Computed values

With r²SCAN+D3(BJ), we obtain for a sheet of 2H-MoSSe (space group P63mc) (3 layers) (remark: doubtful) an ionization potential (IP) of 6.02 eV.
Calculations on a sheet of Cu2SnCl6 with DFT-r2SCAN yield an ionization potential (IP) of 6.03 eV.
Calculations on Cl substituting for F (Cl_F) (site 1 of 3) in a sheet of In3SeF7 (1 of 21 replaced) with DFT-PBEsol (remark: doubtful) yield an ionization potential (IP) of 7.57 eV.
With DFT-r2SCAN, we obtain for the (110) surface of PbCO2Cl (space group C2/m) (film 4.1 angstroms in thickness) an ionization potential (IP) of 6.97 eV.
With DFT-HSE06, we obtain for the (110) surface of SrPdTe (space group I41md) (film 18.8 angstroms in thickness) an ionization potential (IP) of 3.99 eV.
With DFT (LDA), we obtain for the (110) surface of silver antimony telluride (AgSbTe2) (space group Fd-3m) (film 6.0 angstroms in thickness) an ionization potential (IP) of 4.46 eV.
With DFT-PBEsol, we obtain for the (001) surface of Pb2CdS3 (space group Cmcm) (film 8.7 angstroms in thickness) an ionization potential (IP) of 4.64 eV.
Calculations on the (11-20) surface of Zr2N2Te (space group P63/mmc) (film 5.5 angstroms in thickness) with r²SCAN+SOC yield an ionization potential (IP) of 5.69 eV.
Calculations on the (010) surface of ScBi2S4Cl (space group C2/m) (film 5.9 angstroms in thickness) with DFT-HSE06 yield an ionization potential (IP) of 6.10 eV.
Calculations on Te substituting for Br (Te_Br) in a sheet of NbS2Br2 (1 of 12 replaced) with WC yield an ionization potential (IP) of 5.49 eV.
Calculations on a 2D sheet of ZrSnSe4 (space group Cmc21) (3-layer stack) with HSE12s yield an ionization potential (IP) of 5.25 eV.
Calculations on the (100) surface of K2CdSbH (space group P21/m) (film 21.2 angstroms in thickness) with DFT (LDA) yield an ionization potential (IP) of 1.85 eV.
Calculations on the (110) surface of half-Heusler ZrPdGe (film 10.8 angstroms in thickness) with HISS yield an ionization potential (IP) of 4.14 eV.
With DFT-PBEsol, we obtain for the (010) surface of SrAu2SiSe4 (space group I222) (film 19.3 angstroms in thickness) an ionization potential (IP) of 4.89 eV.
With DFT (LDA), we obtain for the (11-20) surface of ordered AlAs0.4Sb0.6 (space group R3m) (film 8.4 angstroms in thickness) an ionization potential (IP) of 5.17 eV.
With DFT (LDA), we obtain for a neutral Sb-on-Sc antisite defect (Sb_Sc) (site 1 of 2) in a sheet of Sc2Bi2Sb2Te9 (calculated in a cell of 30 atoms) (remark: doubtful) an ionization potential (IP) of 5.46 eV.
With DFT-PBEsol, we obtain for the (110) surface of β-barium hexafluorozirconate (film 15.8 angstroms in thickness) an ionization potential (IP) of 8.38 eV.
Calculations on the (100) surface of Ca2ZnNAs (space group P21/m) (film 6.3 angstroms in thickness) with PBEsol+D3 yield an ionization potential (IP) of 2.01 eV.
Calculations on the (10-10) surface of cesium hydride (CsH) (space group P63/mmc) (film 11.2 angstroms in thickness) with DFT-PBEsol yield an ionization potential (IP) of 2.06 eV.
With DFT-r2SCAN, we obtain for the (110) surface of ordered Sn0.25Ge0.75 (space group I-42d) (film thickness: 10.4 Å, termination: H) an ionization potential (IP) of 4.50 eV.
With DFT-PBEsol, we obtain for the (10-11) surface of BaCaBiBr (space group R-3m) (13.5 Å film) an ionization potential (IP) of 3.65 eV.
Calculations on the (100) surface of InAlN2 (space group Pna21) (8.6 Å film) with TASK yield an ionization potential (IP) of 5.21 eV.
Calculations on the (110) surface of Ga2SiS (space group I-42d) (film 5.9 angstroms in thickness) with DFT-r2SCAN yield an ionization potential (IP) of 5.26 eV.
Calculations on a 2D sheet of 2H-cadmium iodide (space group P-3m1) (2-layer stack) with r²SCAN+rVV10 yield an ionization potential (IP) of 6.61 eV.
Calculations on the (100) surface of La2SnSe5 (space group Pbam) (film 4.0 angstroms in thickness) with HISS+SOC (remark: doubtful: this k-mesh is coarse for a metal) yield an ionization potential (IP) of 6.67 eV.
With DFT-HSE06, we obtain for a 2D sheet of gallium selenide (GaSe) an ionization potential (IP) of 6.03 eV.
With mBEEF, we obtain for the (11-20) surface of CsRbCd2P2 (space group P-3m1) (film 4.4 angstroms in thickness) an ionization potential (IP) of 2.32 eV.
Calculations on the (010) surface of LiSeAsS (space group Cm) (film 13.2 angstroms in thickness) with HSEsol yield an ionization potential (IP) of 5.53 eV.
With DFT-HSE06, we obtain for the (010) surface of MgY2Te4 (space group C2/m) (film 4.3 angstroms in thickness) an ionization potential (IP) of 6.40 eV.
With HISS, we obtain for the (010) surface of ordered Sc0.6Ga0.4N (space group Immm) (film 8.9 angstroms in thickness) an ionization potential (IP) of 4.89 eV.
With DFT-HSE06, we obtain for the (100) surface of AgInGeO4 (space group I-4) (10.8 Å film) an ionization potential (IP) of 8.16 eV.
With vdW-DF-cx, we obtain for the (100) surface of Ga3PAs2 (space group C2) (film 5.9 angstroms in thickness) an ionization potential (IP) of 5.03 eV.